{"formula": "amorphous InGaZnO4 of low density (5.24 g/cm³)", "case": "O atom (bonded to 2 In, 1 Ga and 1 Zn; 3.88 Å from the defect) at interstitial H (charge +1; as a hydroxyl; nearest metals In at 2.4 Å, In at 2.6 Å, Ga at 2.9 Å, Ga at 3.0 Å and Zn at 3.2 Å)", "xc": "r²SCAN", "remark": "such values missed their lab check; a learned potential made the glass", "NQCC C_Q for ¹⁷O [MHz]": -2.07, "electric field gradient asymmetry parameter": 0.19}